DFT results

1. amorphous InGaZnO4 (cooled at 270 K/ps), Zn atom (bonded to 4 O; 3.94 Å from the defect) at an O vacancy (charge 0; the missing O was bonded to 2 Ga and 1 Zn; nearest metals Zn at 1.6 Å, Ga at 1.8 Å, Ga at 1.8 Å, Zn at 3.2 Å and In at 3.4 Å): r2SCAN (remark: such values missed their lab check; a learned potential made the glass) C_Q (e²qQ/h) of ⁶⁷Zn -18.9 MHz, quadrupolar asymmetry parameter ηQ 0.74